According to AMSET without the carriers' screening of phonons (r²SCAN's bands fitted to HSE06's, with spin-orbit coupling), CsBiMo2O8 (P2/c) (temperature: 600, bands: hse06, carriers: electrons, doping: 19) has an n-type Seebeck coefficient S (10¹⁹ cm⁻³, 600 K, AMSET) of -517 uV/K, an AMSET-calculated power factor (PF) at 600 K, maximised over electron concentration of 1.1 μW/(cm K²), a maximum n-type power factor along the best axis at 600 K (AMSET) of 2.3 μW/(cm K²), a thermoelectric power factor (PF) anisotropy ratio, best/worst axis, with electron doping optimised for the best axis (AMSET, T = 600 K) of 78.3 and a ZT at optimal n-type doping (T = 600 K, assumed κL) of 0.06. Experiment gives AlSb (F-43m) a formation enthalpy of -50.4 kJ/mol (zincblende, 298.15 K). According to r2SCAN meta-GGA, cubic aluminum antimonide (#216) has a heat of formation of -0.27 eV per atom. According to r²SCAN+U, monoclinic NaCo2(SeO4)2(OH)·H2O (#8) has a magnetization M of 0.00 Bohr magnetons per atom. According to r2SCAN meta-GGA, tetragonal NaZn2GaTe4 (#82) has a heat of formation of -0.58 eV per atom. According to Boltzmann equation in PBEsol, rhombohedral Ca2TeS (#160) (temperature: 300, grain: 20) has an average phonon thermal conductivity at 300 K from Boltzmann transport with the PBEsol functional of 1.90 W/mK, a phonon thermal conductivity κph in the direction where it is lowest, from the Boltzmann equation with the PBEsol functional at 300 K of 0.80 W/mK, a PBEsol-BTE phonon thermal conductivity anisotropy factor (maximum/minimum) at T = 300 K of 3.07, an average fractional linewidth Γ/ω at T = 300 K from the phonon BTE with PBEsol force constants of 3.23 %, a fraction of lattice thermal conductivity due to wave-like tunneling at 300 K from the Boltzmann transport equation with PBEsol of 4.75 % and a PBEsol mean LTC in 20 nm grains at 300 K from Boltzmann transport theory of 1.57 W/mK. According to r²SCAN+U, monoclinic SrNi2(PO4)2·2H2O (#12) has a volumetric mass density of 3.95 g/cc and an E_compound − E_competing phases of -2 meV atom⁻¹. Experimentally, NiO (Fm-3m) has a thermal conductivity of 0.4 W/(cm K), or 40 W/(m K) (273 K). At the Boltzmann equation in r²SCAN+U level, rock-salt nickel oxide (remark: without scattering by spins) shows a ratio of maximum to minimum directional lattice thermal conductivity at 300 K from the Boltzmann transport equation with r2SCAN+U of 1.00, a lattice thermal conductivity along the least conductive direction at 300 K (BTE, r2SCAN+U) of 42.23 W/mK, a Tr(κph)/3 at 300 K from the phonon Boltzmann equation at the r2SCAN+U level of 42.23 W/mK and an average κ_lat (r2SCAN+U, 300 K, grain size 20 nm) of 11.13 W/mK. At the r2SCAN meta-GGA level, MgNi3Si2 (P6/mmm) (remark: the magnetic order is undecided) shows a maximum local magnetic moment of 0.08 Bohr magnetons, a magnetization of 0.03 T, an abs((N_↑ − N_↓)/(N_↑ + N_↓)) at EF of 19 % and an energy advantage of parallel spin alignment over the best alternative arrangement of 1 meV per magnetic atom. According to HSE06 hybrid DFT, monoclinic Ca2FeNbO6 (#14) has a theoretical E_gap of 3.53 eV. At the HSE06 hybrid DFT level, triclinic Ca16Zr9Ta7O41N7 (#1) shows a theoretical E_gap of 3.39 eV. At the r²SCAN+rVV10 level, monoclinic Hg2ZnS3 (#9) shows a volumetric mass density of 6.70 g/cc, an E_compound − E_competing phases of 35 meV atom⁻¹ and an E_coh of 2.52 eV per atom. At the anisotropic Eliashberg theory in r²SCAN level, Ho2NiSi (P21/m) shows a r2SCAN superconducting critical temperature from the anisotropic Eliashberg equations with any spin–orbit coupling (SOC) correction applied of 0.0 K.